Calculations on N on O's site in amorphous InGaZnO4 (cooled at 3 K/ps) (charge -1, as a nitride ion, with N bonded to Ga at 1.87 Å, Ga at 1.89 Å, In at 2.15 Å, In at 2.34 Å) with r2SCAN (remark: a learned potential made the glass) yield a highest harmonic wavenumber of the defect's atoms, with the host held of 714 cm-1 and a Bader charge of that N of -1.60 e.